Simulation summary

Within PET-OMATPES (a learned potential that was trained on r²SCAN), at its own relaxed structure and not DFT's, L12 ThRh3 is found to have a formation energy of -0.73 eV/atom. As measured, it has a formation enthalpy of -321.7 kJ/mol (cubic, 298 K).